r²SCAN-D4//ωB97X-D3(BJ) gives the gas-phase addition Ta((CH3)3CN)(N(CH3)2)3 + H2 → TaH((CH3)3CNH)(N(CH3)2)3 (remark: not checked against measurements) a reaction enthalpy at 298 K of 16.9 kJ/mol.

DFT-r2SCAN predicts that wurtzite AlN with Zn on 16.7% of the cation sites and Si on 16.7% of the cation sites ((0001) film at -3% biaxial strain, one quasi-random Al32Zn8Si8N48 cell) (remark: not checked against measurements) has a lattice constant a of 3.009 Å and a lattice constant c of 5.083 Å.